Computed values

| formula | symmetry | functional | Ca–neighbour distance averaged over the 16 closest atoms [Å] |
|---|---|---|---|
| Al6 Ca1 Pt2 Sr1 | Amm2, no. 38 | r2SCAN | 3.378 |
| SrCaMg2Zn2Ge4 | C222 | PBEsol | 3.413 |